{"formula": "Pd5Sn", "sg": "C2/m, monoclinic", "xc": "hybrid DFT (HSE06)", "calculated band gap [eV]": 0.0}
{"formula": "(100)-oriented VRh2Pt surface", "sg": "Ama2, orthorhombic", "case": "thickness t = 4.3 Å", "xc": "hybrid DFT (HSE06)", "calculated band gap [eV]": 0.0}
{"formula": "FeCo5", "sg": "P4/mmm, tetragonal", "xc": "TM", "calculated band gap [eV]": 0.0}
{"formula": "(11-20)-oriented BaAgP surface", "sg": "P63/mmc, hexagonal", "case": "thickness t = 11.1 Å", "xc": "DFT-PBEsol", "calculated band gap [eV]": 0.3}
{"formula": "(11-20)-oriented Cd2Zn3S3Se2 surface", "sg": "R3m, rhombohedral", "case": "thickness t = 8.0 Å", "xc": "hybrid DFT (HSE06)", "calculated band gap [eV]": 2.8}
{"formula": "(001)-oriented Mg2Pd3Zn4 surface", "sg": "C2/m, monoclinic", "case": "thickness t = 15.0 Å", "xc": "vdW-DF-cx", "calculated band gap [eV]": 0.0}
{"formula": "Sc5NiAg4", "case": "film, in (110) orientation,, roughly 9 angstroms thick, using the ordered phase's crystallographic axes, outermost silver atoms replaced by cadmium", "xc": "DFT-PBEsol", "calculated band gap [eV]": 0.0}
{"formula": "BaLa2Cu", "sg": "P-3m1", "xc": "hybrid DFT (HSE06)", "calculated band gap [eV]": 0.0}
{"formula": "Sr4RhAg2", "case": "film, in (110) orientation,, roughly 13 angstroms thick, using the ordered phase's crystallographic axes, outermost strontium atoms replaced by barium", "xc": "hybrid DFT (HSE06)", "calculated band gap [eV]": 0.0}
{"formula": "(010)-oriented AgCuNiSn surface", "sg": "P21/m, monoclinic", "case": "thickness t = 8.6 Å", "xc": "hybrid DFT (HSE06)", "calculated band gap [eV]": 0.0}
{"formula": "V3Cr5", "sg": "P4/mmm", "case": "(110) surface, 8.1 Å film", "xc": "HISS", "calculated band gap [eV]": 0.0}
{"formula": "CoNi5", "sg": "P2/m, monoclinic", "xc": "SOGGA", "calculated band gap [eV]": 0.0}
{"formula": "CsCaInBr6", "sg": "P312", "case": "(11-20) surface, 3.6 Å film", "xc": "hybrid DFT (HSE06)", "calculated band gap [eV]": 4.0}
{"formula": "Ba3ZnN2O", "sg": "P4/mmm", "case": "(110) surface, 11.5 Å film", "xc": "HISS", "calculated band gap [eV]": 1.7}
{"formula": "(101)-oriented Sm2BiO2 surface", "sg": "I4/mmm, tetragonal", "case": "thickness t = 11.3 Å", "xc": "DFT-PBEsol", "calculated band gap [eV]": 0.0}
{"formula": "PdNiF6", "sg": "R-3", "case": "(10-10) surface, 5.7 Å film", "xc": "r²SCAN+rVV10", "calculated band gap [eV]": 0.0}
{"formula": "ZnSnP2", "sg": "Fdd2, orthorhombic", "expt.": "ZnSnP2 (chalcopyrite, I-42d): band gap 1.66 eV (at Γ)", "xc": "hybrid DFT (HSE06)", "calculated band gap [eV]": 1.7}
{"formula": "SrCaSn", "sg": "F-43m, cubic", "xc": "hybrid DFT (HSE06)", "calculated band gap [eV]": 1.1}
{"formula": "Cs4PtO4", "sg": "C2/m, monoclinic", "xc": "hybrid DFT (HSE06)", "remark": "doubtful", "calculated band gap [eV]": 0.9}
{"formula": "Sc2LiAlGa", "sg": "Pmc21, orthorhombic", "xc": "GAM", "remark": "doubtful: it relaxed to a cell whose proportions differ from the given one's by over 8%", "calculated band gap [eV]": 0.0}
{"formula": "(010)-oriented Ge3Se2Te surface", "sg": "P21/m, monoclinic", "case": "thickness t = 10.1 Å", "xc": "hybrid DFT (HSE06)", "calculated band gap [eV]": 0.7}
{"formula": "Hf2VS6", "sg": "R-3, rhombohedral", "case": "two-dimensional crystal, 2L", "xc": "WC", "calculated band gap [eV]": 0.0}
{"formula": "KBaBi", "case": "film, in (11-20) orientation,, thickness t ≈ 12 Å", "xc": "DFT (LDA)", "calculated band gap [eV]": 0.0}
{"formula": "ZrVMoGe2", "sg": "Pmc21", "xc": "LAK", "calculated band gap [eV]": 0.0}
{"formula": "(11-20)-oriented AgZn2Ga surface", "sg": "R3m, rhombohedral", "case": "thickness t = 7.3 Å", "xc": "DFT-PBEsol", "calculated band gap [eV]": 0.0}
{"formula": "Ga2AlAsSe3", "sg": "Cm", "xc": "hybrid DFT (HSE06)", "calculated band gap [eV]": 1.2}
{"formula": "(100)-oriented Nb2W2Mo3 surface", "sg": "C2/m, monoclinic", "case": "thickness t = 5.0 Å", "xc": "DFT (r2SCAN)", "calculated band gap [eV]": 0.0}
{"formula": "Cu2CdSiS2Se2", "sg": "Fmm2, orthorhombic", "xc": "HISS", "calculated band gap [eV]": 2.4}
{"formula": "V2TiGa2", "sg": "P4/mbm, tetragonal", "xc": "HSE12s", "calculated band gap [eV]": 0.0}
{"formula": "MnAgIn2Se4", "sg": "I-42m, tetragonal", "xc": "hybrid DFT (HSE06)", "calculated band gap [eV]": 0.0}
{"formula": "In5GaAl4P6Sb4", "sg": "Cm", "xc": "hybrid DFT (HSE06)", "calculated band gap [eV]": 0.0}
{"formula": "(010)-oriented Nb2VSe4 surface", "sg": "C2/m, monoclinic", "case": "thickness t = 3.4 Å", "xc": "DFT (r2SCAN)", "remark": "not the ground state", "calculated band gap [eV]": 0.0}